r2SCAN-D4//ωB97X-D3(BJ) run on dissociation of an isolated GaOF molecule into GaF and O⁻ upon capture of a free electron (remark: not checked against measurements) finished: minimum energy thermochemically required for the reaction at 0 K = 1.51 eV
r2SCAN-D4//ωB97X-D3(BJ) run on gas-phase dissociative electron attachment e⁻ + Zr(iPr)(OMe)3 → Zr(OMe)3 + iPr⁻ (remark: not checked against measurements) finished: minimum energy thermochemically required for the reaction at 0 K = 2.82 eV
B2GP-PLYP-D3(BJ)//ωB97X-D3(BJ) run on gas-phase ion-pair formation e⁻ + InMe2(iBu) → InMe(iBu)⁺ + CH3⁻ + e⁻ (remark: not checked against measurements) finished: minimum energy thermochemically required for the reaction at 0 K = 8.19 eV
PBE0-D3(BJ)//ωB97X-D3(BJ) run on the gas-phase dissociative electron attachment e⁻ + TaMe → Ta⁻ + CH3 (remark: not checked against measurements; an atom's spin-orbit lowering may be too small) finished: minimum energy thermochemically required for the reaction at 0 K = 2.40 eV
PBE0-D3(BJ)//ωB97X-D3(BJ) run on dissociation of an isolated GeClBr2 molecule into GeClBr and Br⁻ upon capture of a free electron (remark: not checked against measurements) finished: minimum energy thermochemically required for the reaction at 0 K = -1.70 eV
B2GP-PLYP-D3(BJ)//ωB97X-D3(BJ) run on dissociation of an isolated TiHF2 molecule into TiHF and F⁻ upon capture of a free electron (remark: not checked against measurements) finished: minimum energy thermochemically required for the reaction at 0 K = 3.02 eV
ωB97M-V//ωB97X-D3(BJ) run on gas-phase ion-pair formation e⁻ + nPrNH2 → CH3CH2CH2NH⁺ (rearranged) + H⁻ + e⁻, parent molecule: propylamine (remark: not checked against measurements) finished: minimum energy thermochemically required for the reaction at 0 K = 8.58 eV
ωB97M-V//ωB97X-D3(BJ) run on H⁺ fragment ion production via e⁻ + SnHCl3 → SnCl3 + H⁺ + 2e⁻ in the gas phase (remark: not checked against measurements) finished: minimum energy thermochemically required for the reaction at 0 K = 16.39 eV
r2SCAN-D4//ωB97X-D3(BJ) run on the gas-phase dissociative ionization e⁻ + In(iPr)3 → In(iPr)2 + iPr⁺ + 2 e⁻ (remark: not checked against measurements) finished: minimum energy thermochemically required for the reaction at 0 K = 9.27 eV
PBE0-D3(BJ)//ωB97X-D3(BJ) run on gas-phase ion-pair formation e⁻ + HfCp2H2 → HfCp2H⁺ + H⁻ + e⁻ (remark: not checked against measurements) finished: minimum energy thermochemically required for the reaction at 0 K = 8.09 eV
ωB97M-V//ωB97X-D3(BJ) run on gas-phase electron-impact dissociative ionization Ru(CO) + e⁻ → Ru⁺ + CO + 2e⁻ (remark: not checked against measurements; an atom's spin-orbit lowering may be too small) finished: minimum energy thermochemically required for the reaction at 0 K = 8.79 eV
PBE0-D3(BJ)//ωB97X-D3(BJ) run on dissociation of an isolated PdOF molecule into PdO and F⁻ upon capture of a free electron (remark: not checked against measurements) finished: minimum energy thermochemically required for the reaction at 0 K = 0.54 eV